Q: What does PBE give for In2NP (space group No. 156)?
A: The min. optical phonon freq. at Γ (imag. as negative) is 60.65 1/cm.

Q: What does PBEsol give for NaLaAg2Zn2 (space group No. 8) (+0.8% uniaxial strain along [010])?
A: The a-axis lattice constant is 10.37 Å, the b-axis length is 4.701 Å, the unit-cell edge length c is 7.238 Å, the crystallographic density Dx is 6.593 g/cc, the avg. NN distance rNN is 2.765 Å and the minimum first-shell coordination distance d_min of La is 3.075 Å.